DFT results

Sn at the Σ9 (221)[1-10] symmetric tilt grain boundary in fcc Rh, 1.15 solute atoms per nm² by RPBE (remark: the same calculation in r2SCAN missed its lab check) -> segregation energy from its most stable site in bulk Rh (negative if bound) (most stable site) -0.25 eV